First-principles data

SrAg2AlSe4 (I222, orthorhombic) by SG4 => density of electronic states g(E) within roughly 0.2 eV on either side of the Fermi level 0.334 states/eV per atom
CsTlSe2 (I4/mcm, tetragonal) by DFT (PBEsol) => direction-averaged hole mass mh (harmonic mean) 0.528 m₀, shear modulus (VRH average) 10.02 GPa, Hill Young's modulus EH 25.62 GPa, elastic constant C11 33.22 GPa, elastic constant C12 9.71 GPa, elastic constant C13 7.68 GPa
MnPdGa2 (P4/mmm, tetragonal) by DFT-LDA => magnetization M 0.5 μ_B/atom
Ca3Au4Ge2 (C2/m, monoclinic), (001) face, film 15.9 angstroms in thickness by DFT (PBEsol) => density of electronic states g(E) within roughly 0.2 eV on either side of the Fermi level 0.447 states/eV per atom
La2Sb (Pnma, orthorhombic), (110) face, film 8.1 angstroms in thickness by r²SCAN+D4+SOC => workfunction 2.9 eV
MgCu3Ga2 (P6_3/mmc, hexagonal), (10-10) face, film 3.6 angstroms in thickness by r2SCAN meta-GGA (remark: doubtful) => density of electronic states g(E) within roughly 0.2 eV on either side of the Fermi level 0.361 states/eV per atom
ordered Cd0.4Zn0.6S0.4Te0.6 (R3m, rhombohedral) by DFT (PBEsol) => K0 52 GPa
Ruddlesden–Popper NaPrTiO4, S_O center (5-fold site), with 12.5% sulfur by LDA+U+SOC => density of electronic states g(E) within roughly 0.4 eV on either side of the Fermi level 0.005 states/eV per atom, net spin magnetic moment per cell 3.83 μB, maximum atom-resolved spin moment 1.854 μB, maximum absolute local orbital moment 2.881 μB
RuPt2 (I4/mmm), (001) surface, 5.8 Å film by PET-OMAD-S (machine-learned potential) => specific surface energy 1.8 J/m²
SrRhCoSi2 (I-4m2, tetragonal), (100) face, film 6.0 angstroms in thickness by r2SCAN meta-GGA => specific surface energy 1.6 J/m²
alpha-copper(II) orthovanadate (P-1, triclinic) by r2SCAN meta-GGA => maximum atom-resolved spin moment 0.687 μB
YSc7N8 (Fm-3m), neutral Y-on-Sc antisite (site 1 of 2), 32-atom cell by optB88-vdW => computed energy separation between the highest filled and lowest empty states 0.000 eV